First-principles data

Within optB88-vdW, Ta<sub>2</sub>PdSe<sub>6</sub> (#12) is found to have a density of states within about 0.2 eV of the Fermi energy of 0.144 states/eV per atom.
Within r2SCAN, Ag<sub>3</sub>W (#225) is found to have a calculated E<sub>gap</sub> of 0.00 eV.
ordered Sn<sub>0.5</sub>Ge<sub>0.5</sub> (#194) was studied in PBE, where its volume equals 25.0 A^3/atom.
Within PBE, In<sub>3</sub>P<sub>2</sub>Sb (010) (#44) (slab thickness = 12.9 Å) is found to have an EA of 4.13 eV.
Within PBE, MoP (11-20) (#187) (slab thickness = 8.0 Å) is found to have a WF of 4.66 eV.
Within rev-vdW-DF2, a 2D slab of 1T-CrTe<sub>2</sub> (#164) (1L nanosheet) is found to have a WF of 5.30 eV.
SnGeTi2O8 (Pmmm, No. 47) was studied in AM05, where its calculated E<sub>gap</sub> equals 1.11 eV.
Within LDA, a Ga atom occupying a Sn lattice site in ordered Sn<sub>0.25</sub>Si<sub>0.75</sub>C (#215) (substituted fraction x = 1/4) (remark: doubtful: it includes the strain energy of another functional's geometry) is found to have a substitutional energy of -0.23 eV.
The (010) surface of W3Mo (P21/m) (4.4 Å film) was studied in PBEsol, where its nearest-neighbor distance averaged over all atoms equals 2.579 Å, its slab thickness between the outermost nuclei equals 2.053 Å and its closest atom–atom distance equals 2.578 Å.
An O atom occupying a N lattice site (site 3 of 4) in ordered Ga<sub>0.75</sub>Al<sub>0.25</sub>N (#156) (substituted fraction x = 1/16) was studied in r2SCAN (remark: doubtful: it includes the strain energy of another functional's geometry), where its substitutional energy equals -0.51 eV.
β-Zr<sub>2</sub>N<sub>2</sub>S (11-20) (slab thickness = 7.1 Å) was studied in LDA, where its valence band maximum below the vacuum level equals 5.92 eV.
Within PBE+D3(BJ), a 2D slab of 6H-PbI<sub>2</sub> (2 ML) is found to have an energy of cleavage of 0.20 J/m^2.